First-principles data

Calculations on SrMgPd (Pnma) with PBE yield a G of 20 GPa and a Young's modulus of 52 GPa.

With r2SCAN, we obtain for Al₂Ge₂La (P3̄m1) a G of 39 GPa and a Young's modulus of 99 GPa.

Calculations on Ag₄Sc (I4/m) with r2SCAN yield a G of 39 GPa and a Young's modulus of 105 GPa.

With r2SCAN+rVV10, we obtain for black orthorhombic CsI₃Pb a G of 7 GPa and a Young's modulus of 17 GPa.